{"formula": "tetragonal PdBi₂", "xc": "DFT (r2SCAN)", "magnetic moment [μB/atom]": 0.00}